Computed values

Crystal, Space group, System, Method, Remark, Result
amorphous InGaZnO4 of low density (5.53 g/cm³), -, "O atom (bonded to 1 Ga and 2 Zn; 3.61 Å from the defect) at an O vacancy (charge +2; the missing O was bonded to 2 In and 1 Ga; nearest metals In at 2.1 Å, In at 2.5 Å, Ga at 2.6 Å, Ga at 3.2 Å and Zn at 3.6 Å)", r²SCAN, "not checked against measurements; a learned potential made the glass; includes a lasting rearrangement of the glass; without the cell's charged background, about 0.2 eV higher per unit of positive charge; with the core hole its sign may differ", "initial-state oxygen 1s core-electron binding energy minus its mean value in the film without defects 0.24 eV; O 1s binding energy shift in the initial-state approximation, relative to the same atom without the defect -0.19 eV"
amorphous In-Ga-Zn oxide (In:Ga:Zn = 5:1:3), -, "H atom (of a hydroxyl; nearest O at 1.003 and 1.64 Å; its O has In at 2.16 Å (which has 6 O), In at 2.17 Å (6 O), In at 2.38 Å (5 O)) at interstitial H (charge +1; as a hydroxyl; nearest metals Zn at 2.4 Å, In at 2.7 Å, In at 2.9 Å, In at 2.9 Å and In at 2.9 Å)", LAK on r2SCAN geometries, "such values missed their lab check, which had only other elements; a learned potential made the glass; includes a lasting rearrangement of the glass", ²H NMR quadrupolar coupling parameter C_Q 0.183 MHz; EFG tensor asymmetry 0.03
inward diffusion of O at the Cu(111) surface, -, "2.0 O atoms/nm², from its most stable site on the surface to that up to 2.15 Å deep", r2SCAN+rVV10 + harmonic transition-state theory on rescaled rev-vdW-DF2 geometries and vibrations, -, log10 of the rate coefficient in 1/s at 200 °C -4.8; log10 of the rate coefficient in 1/s at 300 °C -1.7; log10 of the rate coefficient in 1/s at 400 °C 0.4
CClBr2⁺ + F + 2e⁻ channel in electron ionization of gaseous CFClBr2, -, -, r2SCAN-D4//ωB97X-D3(BJ), -, thermodynamic threshold energy at 0 K 12.19 eV
CdHf, P4/nmm, -, PBEsol + Boltzmann transport with electron-phonon scattering, the same calculation in r2SCAN missed its lab check on Hall coefficients for a constant mean free path; may not be converged; the phonons aren't converged, ordinary low-field Hall coefficient R_H for B ∥ a at 295 K (negative for electrons) 7.32 ×10⁻¹⁰ m³/C; ordinary Hall resistivity per unit field ρ_H/B at 295 K for weak B along c (negative for electron-like conduction) 1.88 ×10⁻¹⁰ m³/C; direction-averaged initial slope dρ_H/dB of the ordinary Hall resistivity at 295 K (negative if electron-like) 5.51 ×10⁻¹⁰ m³/C; phonon-limited Hall mobility at 295 K from direction-averaged transport coefficients 22 cm² V⁻¹ s⁻¹
"HfO2 + 3.12 at.% Ba (cation basis), orthorhombic Pbca, antipolar, with 1.56% of O sites empty to balance the dopant charge", -, "stress-free, one quasi-random Hf31BaO63 cell", GGA-PBEsol, not checked against measurements, relative energy (polar Pca2_1 phase = 0) -17.1 meV per formula unit
gaseous GaCl(OH2)⁺, -, "doublet, cation of: aquachlorogallium", ωB97X-D3(BJ), -, q_Hirshfeld(Ga) 0.70 e; q_Hirshfeld(Cl) -0.06 e; Hirshfeld charge on the aqua ligand 0.36 e; Hirshfeld ρ_s(Ga) 0.76; Hirshfeld ρ_s(Cl) 0.18; Hirshfeld spin population on the aqua ligand 0.07
a-SiO2 (4.1 OH/nm²), -, "reaction O-H* + MoO2Cl2 → O-MoO2Cl* + HCl at a full inhibitor layer of pivalic acid (bound by tBuCOOH + OH* → C5H9O2* + H2O; 2.8 per nm²), less one molecule per cell,, 1.45 nm² cell, gas at 10 Pa", transition-state theory on optB88-vdW//r2SCAN+rVV10, not checked against measurements; one patch of a glass that a learned potential made; the slab has a lower form; with estimated vibrations, "log10 of the site-normalised net rate (s⁻¹) at 250 °C, parallel reactions not considered -0.8; log10 of the site-normalised net rate (s⁻¹) at 400 °C, parallel reactions not considered -0.9; log10 of the site-normalised net rate (s⁻¹) at 550 °C, parallel reactions not considered -0.9"
beta-silicon nitride, -, "Si-on-N antisite complexed with H at an interstitial site (Si_N–H_i), charge 0, C1 but nearly Cs symmetry, local vibrational mode: the highest of 2, mainly a stretch of Si-H", r²SCAN, -, proportion of the vibrational mode's kinetic energy localised on the hydrogen of the defect 0.97; fraction of the mode's kinetic energy on a Si atom 1.48 Å from the defect's H atom 0.03; polar angle θ of the displacement relative to c (defect H) 90 deg
bare tungsten(110), -, "reaction [C5H7O2]* + WCl5 → Cl* + [C5H7O2]WCl4* at a full inhibitor layer of acetylacetone (enol) (bound by Hacac → C5H7O2* + ½ H2; 2.7 per nm²), 1.48 nm² cell", rev-vdW-DF2//r2SCAN+rVV10, not checked against measurements, E(adsorbed products) − E(separated reactants) -0.66 eV
AlTi2C, P6_3/mmc, "vacancy-mediated Si diffusion, on Al's site, paired with a vacancy of Al", optB86b-vdW on r2SCAN geometries, the same calculation in r2SCAN missed its lab check, activation energy of diffusion at a fixed vacancy concentration 0.75 eV
amorphous In-Ga-Zn oxide (In:Ga:Zn = 10:1:1), -, "O atom (neighbours Ga at 1.93 Å (which has 4 O), In at 2.02 Å (5 O), In at 2.09 Å (5 O); 2.4 Å from the defect) at an O vacancy holding two H (charge 0; as two H on metals; the missing O was bonded to 2 In, 1 Ga and 1 Zn; nearest metals Ga at 2.2 Å, Zn at 2.2 Å, In at 2.2 Å, In at 2.3 Å and In at 3.6 Å)", HSE06 on r2SCAN geometries, such values missed their lab check; a learned potential made the glass, C_Q(¹⁷O) 6.52 MHz; EFG tensor asymmetry 0.28
one Sn atom on free-standing monolayer h-BN with a Stone-Wales defect, -, where it lands from below, r2SCAN+rVV10, the atom heals the defect, Bader charge on the Sn atom 0.03 e; Hirshfeld-partitioned spin magnetization on Sn 1.67 μ_B; total spin moment M_tot 2 μ_B; shortest Sn–N distance d_min 2.64 Å
cubic indium oxide, -, "substitutional N impurity at the O site complexed with an In monovacancy (N_O–V_In), charge +4, C1 symmetry", r²SCAN, further local modes may be missing, ⟨d(N–O)⟩ over 2 O neighbors of the defect N 1.234 Å; total magnetic moment (spin contribution) 0 μ_B
ClF3 adsorbed on bare α-Al2O3(0001), -, "coverage 0.73 per nm², intact", HSE06-D3//r2SCAN+rVV10, "not checked against measurements; at best metastable, as a reacted form is lower in r2SCAN+rVV10", binding energy to the surface (negative if bound) -1.11 eV
surface reaction C2H6(a) → C2H5(a) + H(a) on the Si termination of TiSi(210) (unit cell axes b < c < a), -, -, rev-vdW-DF2, -, "d_TS(C-H), breaking bond 1.74 Å; transition-state imaginary-mode wavenumber with immobile slab atoms, sign dropped 847 1/cm; transition-state net Bader charge of the adsorbate -0.58 e; ZPVE correction to the forward barrier height -0.18 eV"
AlN (aluminum nitride), -, "substitutional B impurity at the Al site complexed with a substitutional Mg impurity at the Al site (B_Al–Mg_Al), in its lowest form at each charge", DD-r2SCAN, not checked against measurements, "relaxation volume (charge state +1, electron reservoir at the VBM) 1.7 Å^3; relaxation volume at charge +1, Fermi level at the bottom of the conduction band 8.7 Å^3; linear strain dependence of the formation energy under in-plane biaxial tension on (001), defect charge +1, Fermi level pinned at the valence band edge -12 meV/%; rate of change of the formation energy with uniaxial-stress tensile strain along [100], q = +1, Fermi energy at the valence band edge, lowest value over orientations -36 meV/%; upper limit over orientations of the formation energy vs. tensile strain slope, uniaxial stress along [100], charge +1, Fermi energy at the valence band edge 59 meV/%"
gaseous Mn2(CO)10 in the saturated vapor over solid Mn2(CO)10, -, "molecular crystal, space group C2/c, 2 formula units per primitive cell", r2SCAN+rVV10//rev-vdW-DF2, the same calculation in rev-vdW-DF2 missed its lab check on differences between like compounds; melting and decomposition are ignored, mole fraction in the saturated vapor at a total pressure of 1 Torr 1
Si52N56H16 model of Si-rich a-SiN:H with 13% hydrogen content, -, "reaction Si-H + H2O → Si-OH + H2 of one molecule with one Si-H bond, at one 1.49 Å bond picked for a low transition state, with the attacked Si bonded to 1 H, 2 N and 1 Si, and the leaving H to 1 Si, in the product", r2SCAN+rVV10, the glass is a bond-switching model, partial charge of the attacked silicon from Bader analysis 2.43 e; net atomic charge of the molecule's O from Bader analysis -1.42 e
Nb(CH3NCH2)(N(CH3)2)/NbSi2(10-12) (Si-terminated), -, -, rev-vdW-DF2, -, "shortest Nb-Si distance (adsorbate Nb, surface Si) 2.49 Å; shortest bond between an Nb atom of the adsorbate and an Nb atom of the surface 3.08 Å; shortest C-Si distance (adsorbate C, surface Si) 1.91 Å; shortest N-Nb distance (adsorbate N, surface Nb) 2.26 Å; shortest N-Si distance (adsorbate N, surface Si) 1.87 Å; longest Nb-N bond length in the adsorbate 2.35 Å"
coherently strained Zn on W(100), -, -, RPBE, the same calculation in r2SCAN+rVV10 missed its lab check on wetting, "energy per atom to add ML 1, referenced to strain-free bulk metal (negative if wetting) -1.30 eV; ΔE_f (ML 2) per atom vs. unstrained bulk metal 0.09 eV; ΔE_f (ML 3) per atom vs. unstrained bulk metal 0.10 eV; formation energy of the first monolayer per unit area, from the bulk metal and the bare substrate -2.04 J m-2; first-layer binding energy per atom with respect to isolated gas-phase atoms (positive if bound) 2.04 eV; E_buried − E_overlayer per film atom, for the first monolayer under the top substrate layer 2.45 eV"
amorphous In-Ga-Zn-O (In:Ga:Zn = 5:1:6), -, "O atom (bonded to 2 In and 2 Zn at 1.97 to 2.18 Å), defect-free, quenched sample 2", LAK on r2SCAN geometries, such values missed their lab check; a learned potential made the glass, C_Q(¹⁷O) -1.30 MHz
bare TiN(100), -, "C atom (in C8H10O2Ru; bonded to 3 C and Ru; one of 2 alike) of the adsorbed product of the step Ru(dmbd)(CO)3 → Ru(dmbd)(CO)2* + CO* (dmbd = 2,3-dimethylbutadiene), coverage 0.86 per nm²", r2SCAN on r2SCAN+rVV10 geometries, "the product may have lower forms; a charge-transfer final state, so the main line may lie higher", "Q_Bader of C (final state, incl. core-hole charge) -1.21 e; change in adsorbate Bader electron population from the ground state to the core-hole state (overestimates electron transfer) 0.67"
a-HfO2 (6.7 OH/nm²), -, "full inhibitor layer of (diethylamino)trimethylsilane (bound by SiMe3(NEt2) + H* → SiC3H9* + C4H11N), 1.19 nm² cell, 2.5 molecules per nm²", ωB97M-V//r2SCAN+rVV10, r2SCAN+rVV10 missed its lab check on layers' densities and losses; one patch of a glass that a learned potential made, mean reaction energy per molecule -1.00 eV; reaction energy for re-adsorption of the most weakly bound molecule -0.83 eV